First-principles data

Crystal & Space group & System & Method & Result \\
\hline
scheelite-type LiLuF4 & - & - & PBEsol & static k value 7.9 \\
vanadium nitride V3N2 & R-3c & (0001)-oriented surface, 9.4 Å film & PET-OMAD-S (machine-learned potential) & surface formation energy 2.97 J m⁻² \\
Ag2ClBr & Fmm2 & - & N12-SX & theoretical energy gap 2.48 eV \\
MgLa2Y intermetallic & P4mm & - & SevenNet-0 (machine-learned potential) & lowest zone-center optical phonon frequency (negative if imaginary) 39.50 1/cm \\